DFT results

AlN(10-10), with one NH2 on each top Al and one H on each top N, etch step *Al + *NH2 + HF(g) + H2O(g) → *Al-F + H2O(g) + NH3(g) (HF turning NH2 into NH3, with H2O as the proton's relay), 0.93 nm² cell by rev-vdW-DF2//r2SCAN+rVV10 (remark: not checked against measurements) → activation barrier (from an intermediate) 0.40 eV, transition-state energy minus the sum of the isolated reactant energies -1.16 eV, reverse activation energy relative to the adsorbed products 0.26 eV
Si(111), with one H on each top Si atom, Cl atom (in ClMoO2; bonded to Mo) of the adsorbed product of the step Si-H* + MoO2Cl2 → Si-MoO2Cl* + HCl, coverage 0.87 per nm² by r2SCAN ΔSCF on r2SCAN+rVV10 geometries (remark: not checked against measurements; the product may have lower forms; less sure, as electrons probably drifted into a level that the hole pulls down) → ΔBE(Cl 2p3/2) vs. Cl bonded to Mo in MoO₂Cl₂(g) -2.43 eV, final-state relaxation contribution to the Cl 2p3/2 chemical shift from chlorine bonded to molybdenum in the free MoO₂Cl₂ molecule -1.83 eV
a 5-layer stack of WSe2 in AbA BcB CbC AcA CbC stacking, sites lettered from the bottom, anions in capitals by r2SCAN+rVV10 (remark: not checked against measurements) → calculated VBM–CBM gap 1.24 eV
Cl substituting for Cu at the metastable form of the coincidence interface of Al-terminated θ-CuAl2(001) with N-terminated WC-type TaN(0001), 1 solute per 1.08 nm², 3:15 surface unit cell match, twist angle 15°, TaN strain 0.1% and -3.7% by RPBE (remark: not checked against measurements; an idealized interface, with no sites tried inside the TaN; the clean interface may be only metastable; a lower structure may exist; the solute relaxes over 1 Å off that site) → ΔE_seg for the lowest-energy segregation site, bulk CuAl₂ substitutional reference (negative = attractive) -2.36 eV
one Sb atom on free-standing monolayer 1H-TaS2 with one Ta vacancy by rev-vdW-DF2 (remark: the same calculation in r2SCAN+rVV10 missed its lab check) → binding energy at the most stable site, relative to the free atom (positive = bound) 4.53 eV, energy at the top of the pass-through barrier, relative to the atom far from the sheet -3.30 eV, energy relative to bulk Sb at its deepest site -1.61 eV, ETS for penetration vs. bulk Sb -0.38 eV, energy at the global minimum site vs. adatom on the pristine sheet -2.07 eV, ΔETS for passing through the sheet (ref. adatom on pristine sheet) -0.84 eV
zinc blende GaP (F4̄3m), substitutional F on the P site (FP), q = +2, F relaxed off-site, no electron–phonon scattering, defect density 1e20 cm⁻³ by PBEsol (partly with r2SCAN force constants) + T-matrix and Boltzmann transport (remark: the same calculation in r2SCAN missed its lab check on dopants that give free carriers; the defect's scattering is probably a little low) → defect contribution to the mean phonon scattering rate at 0.5 THz 0.098 ns⁻¹, defect contribution to the mean phonon scattering rate at 1 THz 2.1 ns⁻¹, defect contribution to the mean phonon scattering rate at 1.5 THz 21 ns⁻¹, defect contribution to the mean phonon scattering rate at 2 THz 97 ns⁻¹, defect contribution to the mean phonon scattering rate at 3 THz 72 ns⁻¹
reaction LaI₂(OH)(g) + e⁻ → LaI₂(g) + OH⁻(g) by CCSD(T)//ωB97X-D3(BJ) (remark: not checked against measurements) → thermodynamic threshold (T = 0 K) 3.82 eV
clean (110) facet of W, reaction HfCp(NMe2)3 → C11H22HfN3* + H* (by C-H scission; HfCp(NMe2)3 = (cyclopentadienyl)tris(dimethylamido)hafnium) at a full inhibitor layer of benzaldehyde (bound by benzaldehyde → C7H5O* + ½ H2; 2.0 per nm²), lateral cell area 1.48 nm², under 10 Pa of gas by transition-state theory on optB88-vdW//r2SCAN+rVV10 (remark: not checked against measurements; an unconfirmed saddle; with estimated vibrations) → Arrhenius activation energy for reaction from the adsorbed state (250 °C) 0.89 eV, log10 of the first-order rate constant for reaction of the adsorbed species, in s⁻¹, at 250 °C -0.4, log10 of the reactive sticking coefficient at 250 °C -10.8
hydroxylated monoclinic HfO2(001), with 7.6 bridging OH per nm², reaction O-H* + AlMe2(OiPr) → O-AlMe(OiPr)* + CH4 (first ligand exchange), computational cell spanning 1.06 nm^2 by rev-vdW-DF2//r2SCAN+rVV10 (remark: r2SCAN+rVV10 missed its lab check on barriers) → ΔE‡ relative to the adsorbed reactants 0.66 eV, energy of the activated complex with the isolated reactants taken as zero -1.82 eV, reverse activation energy relative to the adsorbed products 0.78 eV
diffusion of the Co vacancy along the coincidence interface of Si-terminated CoSi2(111) with Ta-terminated WC-type TaN(0001), 7:12 supercell match, relative rotation 10.9°, with the strain (-2.2% and -2.2%) applied to TaN by PBEsol (remark: the same calculation in r2SCAN missed its lab check; an idealized interface) → diffusion barrier along [1̄01] 2.98 eV, diffusion barrier along [12̄1] 2.98 eV, excess migration barrier over bulk for the easiest direction 0.43 eV, migration barrier in the easiest direction minus the bulk's, plus the segregation energy -0.25 eV
gas-phase dissociative electron attachment e⁻ + Si(OH)(OEt)3 → Si(OH)(OEt)2 + OEt⁻ by ωB97M-V//ωB97X-D3(BJ) (remark: not checked against measurements) → thermodynamic threshold (T = 0 K) 3.80 eV
gaseous Mo(NtBu)⁻, quartet, anion of: (tert-butylimido)molybdenum by ωB97X-D3(BJ) → Mo–N distance 1.755 angstrom
Cu (Fm3̄m), free-standing (100) slab, 3.93 nm thick,, 22-monolayer film, J ∥ [011], 300 K by RPBE on rescaled r2SCAN geometries (remark: not checked against measurements) → ballistic-limit G/W (chemical potential shift Δμ = -0.2 eV) 55.8 G₀/nm, ballistic-limit G/W (chemical potential shift Δμ = -0.1 eV) 56.3 G₀/nm, ballistic-limit G/W (chemical potential shift Δμ = +0.1 eV) 58.7 G₀/nm, ballistic-limit G/W (chemical potential shift Δμ = +0.2 eV) 58.7 G₀/nm
a-SiO₂ (4.1 OH/nm²), H2 adsorbed on a full inhibitor layer of ethanol (bound by EtOH + OH* → C2H5O* + H2O; 3.4 per nm²), 1.45 nm² periodic slab model by HSE06-D3(BJ)//r2SCAN+rVV10 (remark: r2SCAN+rVV10 missed its lab check on layers' densities and losses; one patch of a glass that a learned potential made; the slab has a lower form) → molecular E_ads, negative for exothermic adsorption -0.12 eV
formation of HF* and Al* from AlF* and H* on Mo(110) by harmonic transition-state theory on r2SCAN+rVV10//rev-vdW-DF2 (remark: the same calculation in rev-vdW-DF2 missed its lab check on barriers) → log10 of the forward reaction rate per site in s⁻¹ at unit coverages and 200 °C -14.8, log10 of the forward reaction rate per site in s⁻¹ at unit coverages and 300 °C -9.7, log10 of the forward reaction rate per site in s⁻¹ at unit coverages and 400 °C -6.2, log10 kb (s⁻¹ per site, unit coverages) at 300 °C 11.8
a-InGaO (In:Ga = 3:1), In atom (with a share of the trapped electrons; neighbours O at 2.11, 2.20, 2.24 and 2.31 Å; nearest metal In at 2.71 Å; 4.65 Å from the defect) at an O vacancy holding one H (charge -1; as H on metal; the missing O was bonded to 2 In and 2 Ga; nearest metals Ga at 2.0 Å, In at 2.2 Å, In at 2.4 Å, Ga at 2.5 Å and Ga at 3.3 Å) by r2SCAN (remark: such values missed their lab check, which had only other elements; a learned potential made the glass; it may ionize in a larger cell; metals trap two of the electrons, and in HSE06 such forms are almost never as stable as charge +1; includes a lasting rearrangement of the glass) → ¹¹⁵In quadrupole coupling C_Q (eQV_zz/h) -311 MHz, EFG asymmetry parameter η 0.25
decomposition of surface-bound Ti(CH₃)₂ to surface-bound Ti(CH₃) and CH₃ on silicon-terminated C54-TiSi₂(111) by optB88-vdW//rev-vdW-DF2 (remark: the same calculation in rev-vdW-DF2 missed its lab check; the saddle is mainly another motion than the bond's breaking) → energy barrier for the surface reaction from the adsorbed initial state 0.56 eV
4H-SiC (P6₃mc), substitutional P on the C site paired with substitutional O on the C site (PC–OC), 4H polytype, charge +1, on the C site with 4 Si at 1.89 Å, atom: O with 2 Si at 1.68 to 1.69 Å, part of the defect by r2SCAN → net Bader charge on O in the ground state -1.66 e
B2 TiBe, crystal structure from r2SCAN by HSE06 (remark: it may really have a gap in this method) → mean Fermi velocity vF 4.50 ×10⁵ m/s
underdense amorphous InGaZnO₄ of density 5.53 g/cm³, O atom (bonded to 1 In, 2 Ga and 1 Zn at 1.87 to 2.40 Å), pristine structure from quench run 8 by r2SCAN with semicore states (remark: such values missed their lab check; a learned potential made the glass) → nuclear quadrupole coupling constant C_Q of ¹⁷O 3.43 MHz
amorphous In-Ga-Zn oxide (In:Ga:Zn = 3:1:2), O atom (bonded to 2 In and 1 Zn; to 2 In and 2 Zn without the defect; 2.75 Å from the defect) at interstitial H (charge +1; as a hydroxyl; nearest metals Zn at 2.3 Å, Zn at 2.4 Å, In at 2.6 Å, In at 2.6 Å and In at 2.8 Å) by HSE06 on r2SCAN geometries (remark: such values missed their lab check; a learned potential made the glass) → nuclear quadrupole coupling constant C_Q of ¹⁷O 4.43 MHz
aqueous cleavage of the B-O bond of [BF3-OH]⁻ by HF with H3O⁺, direct mechanism with no adduct intermediate, 3 additional explicit waters, preformed etchant complex at 1 mol/L by ωB97M-V/SMD//B3LYP-D4 (remark: this method missed its lab check) → gas-phase ΔEel part of the activation Gibbs energy at 25 °C -433.6 kJ/mol, continuum solvation component of the Gibbs free energy barrier at 25 °C 467.0 kJ/mol, zero-point correction to the Gibbs free energy barrier at 25 °C 1.6 kJ/mol, thermal enthalpy contribution to the Gibbs free energy of activation at 25 °C 9.5 kJ/mol, entropy term (-TΔS) of the free energy barrier at 25 °C 30.7 kJ/mol
Si₂N₂O (Cmc2₁), O-site vacancy paired with a N-on-O antisite defect (VO–NO), charge -1, Cs symmetry, local vibrational mode: the highest of 2, an asymmetric Si-N-Si stretch by PBEsol at r2SCAN's lattice (remark: its lab check passed, but had no case like this; the structure may be metastable in r2SCAN) → harmonic frequency 1258 cm^-1
clean (0001) facet of Ru, pentakis(dimethylamido)tantalum adsorbed on a full inhibitor layer of (dimethylamino)trimethylsilane (bound by SiMe3(NMe2) → SiC5H14N* + ½ H2; 1.9 per nm²), less one molecule per cell,, 1.57 nm² periodic slab model by transition-state theory on optB88-vdW//r2SCAN+rVV10 (remark: not checked against measurements; with estimated vibrations) → Arrhenius activation energy for molecular desorption (250 °C) 1.44 eV, log10 of the first-order rate constant for molecular desorption in s⁻¹ at 150 °C 2.4, log10 of the first-order rate constant for molecular desorption in s⁻¹ at 250 °C 5.7, log10 of the first-order rate constant for molecular desorption in s⁻¹ at 350 °C 7.9